First-principles data

With DFT-LDA, we obtain for Ta2VC3 (Immm) (remark: doubtful: it includes the strain energy of another functional's geometry) a formation energy of -0.56 eV atom⁻¹. Calculations on monoclinic MoCr2Tl12 (Cm) with DFT (PBE) yield a formation energy of 0.32 eV atom⁻¹.